First-principles data

- orthorhombic zirconium vanadium oxide Zr<sub>11</sub>VO<sub>24</sub> (space group Pmm2), under biaxial strain of +3% in the (001) plane, other dimensions fixed: PBE mean distance to the nearest neighbour 2.061 Å, shortest distance from O to its first shell of neighbours 1.850 Å, longest distance from O to its first shell of neighbours 2.750 Å